First-principles data

Task: estimate the r²SCAN result for a substitutional selenium impurity at the phosphorus site (Se_P) in BaGaP₂O₈ in C2/m, #12 (sublattice concentration 1/8) (remark: doubtful).
Answer: substitutional energy 4.70 eV

Task: estimate the r²SCAN result for Zn₂NI in Pnma, #62.
Answer: E_form -0.40 eV/atom

Q: What does GGA-PBEsol give for a neutral Ga-on-Sb antisite (site 1 of 5) in Ga3Al3AsSb5 in P3m1 (36-atom cell, from the pure elements)?
A: The E_f is 1.37 eV.

Task: estimate the r²SCAN result for a (101̄0)-oriented surface of CoPt₂Ni in R3̄m, #166 (film thickness 7.7 Å).
Answer: DOS within ~0.2 eV of EF 0.823 states/eV per atom, spin polarization P close to the Fermi level -59.59 % and highest spin moment of any atom 2.253 μB

Task: estimate the r²SCAN result for Ba₂IrCuO₆ in I4/m, #87 (remark: doubtful: it includes the strain energy of another functional's geometry).
Answer: E_form -1.74 eV/atom

Q: What does GGA-PBEsol give for HfNbCSn in P3̄m1, #164?
A: The DOS within ~0.4 eV of EF is 0.381 states/eV per atom.

Q: What does SOGGA give for a (110)-oriented surface of MgAg₂Cu in Fm3̄m, #225 (film thickness 4.4 Å) (remark: doubtful)?
A: The DOS within ~0.2 eV of EF is 0.410 states/eV per atom.

Q: What does r²SCAN+D3(BJ) give for Ti₂GaC in R3m, #160?
A: The DOS within ~0.4 eV of EF is 0.369 states/eV per atom.

Task: estimate the GGA-PBEsol result for Fe7Co in I4/mmm.
Answer: net magnetization 2.21 μB/atom

Task: estimate the r²SCAN+rVV10 result for a substitutional sodium impurity at the hafnium site (Na_Hf) in HfTe₃ in P2₁/m, #11 (sublattice concentration 1/8).
Answer: DOS within ~0.4 eV of EF 0.338 states/eV per atom

Q: What does GGA-PBEsol give for a neutral vacancy on the gold sublattice (V_Au) (site 1 of 4) in La₃Au₈Al₃ in P1̄, #2 (supercell of 28 atoms)?
A: The DOS within ~0.4 eV of EF is 0.544 states/eV per atom.

Task: estimate the r²SCAN+SOC result for a substitutional indium impurity at the niobium site (In_Nb) in L12 NbRu₃ (sublattice concentration 1/8).
Answer: DOS within ~0.4 eV of EF 1.108 states/eV per atom

Q: What does r²SCAN+SOC give for the (11-20) surface of BaRh2Zn in R-3m (4.4 Å film)?
A: The calculated bandgap is 0.00 eV.

Task: estimate the HISS result for ErVO4 in I41/a.
Answer: highest spin moment of any atom 2.974 μB

Task: estimate the r²SCAN result for Au₂Cu₃InSn₆ in R3̄, #148.
Answer: E_form -0.02 eV/atom

Task: estimate the r²SCAN result for a substitutional platinum impurity at the titanium site (Pt_Ti) in TiRuO₃ in P2₁/m, #11 (sublattice concentration 1/8).
Answer: total magnetization of the cell 2 μB and highest spin moment of any atom 0.835 μB

Q: What does r²SCAN give for a neutral vacancy on the rhodium sublattice (V_Rh) in Mg₆RhAg in I4/mmm, #139 (72-atom supercell, referenced to the pure elements)?
A: The E_f is 1.50 eV.

Task: estimate the GGA-PBEsol result for SrSc₂O₄ in Fd3̄m, #227.
Answer: lattice parameter a 9.204 Å

Q: What does GGA-PBEsol give for Ti4GaC2S in P-6m2 (remark: without LO-TO splitting)?
A: The highest optical phonon frequency at Γ is 647 cm^-1.

Task: estimate the DFT-LDA result for the (11-20) surface of VPdS2 in P-6m2 (6.1 Å film) (remark: doubtful: it includes the strain energy of another functional's geometry).
Answer: surface energy γ 1.43 J/m²

Task: estimate the HISS result for a (001)-oriented surface of UMoC₂ in Pnma, #62 (film thickness 16.5 Å) (remark: doubtful: it includes the strain energy of another functional's geometry).
Answer: surface energy γ 3.30 J/m²

Task: estimate the GGA-PBEsol result for a (100)-oriented surface of La₃Ni₇Cu₂ in C2/m, #12 (film thickness 12.3 Å).
Answer: DOS within ~0.2 eV of EF 0.665 states/eV per atom

Q: What does HSE give for a thin film exposing the (101̄0) face of Nb₄V₂C₃ (film thickness ca. 9 Å, Miller–Bravais indices {11-20} in the hexagonal parent, Ta substitution at the outermost Nb positions)?
A: The DOS within ~0.2 eV of EF is 0.330 states/eV per atom, the spin polarization P close to the Fermi level is -1.58 % and the highest spin moment of any atom is 1.204 μB.

Q: What does DFT-LDA give for a neutral vacancy on the mercury sublattice (V_Hg) (site 2 of 3) in BeHg₃S₄ in Cm, #8 (supercell of 32 atoms)?
A: The calculated largest Eg near the Fermi energy is 0.383 eV and the calculated HOMO-LUMO gap is 0.000 eV.

Task: estimate the GGA-PBEsol result for VZrCN in R3̄m, #166.
Answer: DOS within ~0.2 eV of EF 0.475 states/eV per atom, G_Hill 153.4 GPa, Young's modulus (Voigt–Reuss–Hill average) 389.2 GPa, elastic constant C11 499.3 GPa, elastic constant C12 151.5 GPa and elastic constant C13 187.4 GPa

Q: What does r²SCAN+D3(BJ) give for a substitutional antimony impurity at the niobium site (Sb_Nb) (site 1 of 3) in Nb₂SSe₃ in P6̄m2, #187 (sublattice concentration 1/12)?
A: The substitutional energy is 4.07 eV.

Task: estimate the r²SCAN result for Pd₆Pt₂Zn₃Cd in I4mm, #107.
Answer: DOS within ~0.4 eV of EF 0.619 states/eV per atom, G_Hill 59.28 GPa, Young's modulus (Voigt–Reuss–Hill average) 159.6 GPa, Poisson's ratio from the Hill-averaged bulk and shear moduli 0.346, speed of sound (longitudinal, polycrystalline) 4.488 km/s and transverse wave speed cT in a polycrystalline solid 2.176 km/s

Q: What does GGA-PBEsol give for LiAgScAlSe₄ in I4̄, #82?
A: The hole effective mass (harmonic mean over directions) is 2.328 m0, the G_Hill is 10.38 GPa, the Young's modulus (Voigt–Reuss–Hill average) is 28.90 GPa, the elastic constant C11 is 53.94 GPa, the elastic constant C12 is 42.37 GPa and the elastic constant C13 is 39.14 GPa.

Task: estimate the HISS result for C substituting for B in Mn2Co21B6 in Fm-3m (1 in 6).
Answer: DOS within ~0.4 eV of EF 0.150 states/eV per atom, spin polarization P close to the Fermi level 23.05 %, total magnetization of the cell 42 μB and highest spin moment of any atom 4.008 μB

Task: estimate the r²SCAN result for a thin film exposing the (112̄0) face of NiCuAl₃ (≈8 Å thick, Al → Co substitution at the outermost Al sites).
Answer: DOS within ~0.2 eV of EF 0.464 states/eV per atom, spin polarization P close to the Fermi level -31.76 % and highest spin moment of any atom 1.871 μB

Task: estimate the r²SCAN+rVV10 result for TaTiCo4Al10 in C2/m.
Answer: E_form -0.12 eV/atom

Task: estimate the vdW-DF result for NaHf₂ZrO₆ in Cm, #8.
Answer: DOS within ~0.4 eV of EF 0.275 states/eV per atom